PBE+D3(BJ) gives an ultrathin sheet of BiSbSeTe2 (#10) (2 monolayers) a CBM depth below vacuum of 4.46 eV. r2SCAN+D3(BJ) predicts that an ultrathin sheet of WSeS (#12) (1-layer) has a CBM depth below vacuum of 3.74 eV. HSE06@PBE predicts that rocksalt YN (001) (#225) (d_slab = 9.8 Å) has a CBM depth below vacuum of 2.51 eV. GGA-PBE predicts that rocksalt BaS (110) (#225) (d_slab = 4.4 Å) has a CBM depth below vacuum of 1.39 eV. As measured, BaS (cubic, Fm-3m) has an electron affinity of 0.84 eV (800 K). DFT-LDA predicts that the (110) surface of stishovite (SiO2) (P42/mnm) (12.0 Å film) has a CBM depth below vacuum of 4.44 eV. Measurements on SiO2 (amorphous) find an electron affinity of 0.9 eV (298 K). r2SCAN meta-GGA gives a Zr-on-Hf substitution (Zr_{Hf}) in a sheet of SnGeHf2O6 (1/6 substitution) (remark: doubtful) a CBM depth below vacuum of 2.80 eV. GGA-PBEsol predicts that an ultrathin sheet of BiSb3SeTe5 has a CBM depth below vacuum of 4.42 eV. DFT-LDA predicts that GaAlAs2 (100) (#31) (d_slab = 12.2 Å) has a CBM depth below vacuum of 4.39 eV. GGA-PBEsol predicts that the (010) surface of brookite TiO2 (Pbca) (9.2 Å film) has a CBM depth below vacuum of 5.33 eV. Experimentally, TiO2 (rutile, P42/mnm) has an electron affinity of 4 eV. HSE06 hybrid DFT gives an ultrathin sheet of BiSbTe3 a CBM depth below vacuum of 4.37 eV. HSE06@PBE gives an ultrathin sheet of rhombohedral MoS2 (4 monolayers) (remark: doubtful) a CBM depth below vacuum of 3.84 eV. As measured, MoS2 (P63/mmc) has an electron affinity of 4 eV. LAK predicts that a sheet of Pb2SeS (remark: doubtful) has a CBM depth below vacuum of 4.82 eV. GGA-PBE predicts that S substituting for Cl in a sheet of ScCl3 (1 in 24) has a CBM depth below vacuum of 6.62 eV. GGA-PBEsol gives an ultrathin sheet of GeSb2S2Te2 (#160) (1-layer) (remark: doubtful) a CBM depth below vacuum of 5.89 eV. GGA-PBEsol gives GaAlNAs (11-20) (#156) (d_slab = 7.0 Å) a CBM depth below vacuum of 3.99 eV. HSE06@PBE predicts that a neutral vacancy on the Te sublattice (V_{Te}) (site 5 of 5) in a sheet of Bi3SbSeTe5 (20-atom simulation cell) (remark: doubtful) has a CBM depth below vacuum of 4.38 eV. BLYP predicts that Ga3As2Sb (100) (#119) (d_slab = 4.2 Å) has a CBM depth below vacuum of 3.52 eV. PBE+D3 gives InSb (110) (d_slab = 9.4 Å) a CBM depth below vacuum of 3.87 eV. In experiments on it, the electron affinity is 4.59 eV (single crystal, (110) face, photoelectric threshold minus gap). DFT-LDA gives an ultrathin sheet of CdPb3O4 (#99) (2 monolayers) a CBM depth below vacuum of 2.99 eV. HSE06@PBE gives an ultrathin sheet of Al4InGaTe3Se3 a CBM depth below vacuum of 3.42 eV. GGA-PBE gives the (11-20) surface of Al2NP (P3m1) (7.0 Å film) a CBM depth below vacuum of 3.79 eV. GGA-PBE predicts that the (110) surface of LaSO (Cmce) (5.4 Å film) has a CBM depth below vacuum of 1.78 eV. DFT-LDA gives Pb2ZrTiO6 (010) (#38) (d_slab = 16.0 Å) a CBM depth below vacuum of 3.52 eV. PBE+U predicts that ZrTiO4 (001) (#13) (d_slab = 10.2 Å) has a CBM depth below vacuum of 3.50 eV.